Computed values

- fluorinated (111) surface of cubic bixbyite In2O3, 3.4 F atoms/nm², reaction In(tfac)2* + F* + Htfac(g) → In(tfac)3* + HF(g) (tfac = trifluoroacetylacetonate) at a top In atom (originally bonded to 3 O and 3 F), 1.78 nm² cell: rev-vdW-DF2//r2SCAN+rVV10 (remark: not checked against measurements; a state may be metastable) reaction energy of the ligand uptake step 1.49 eV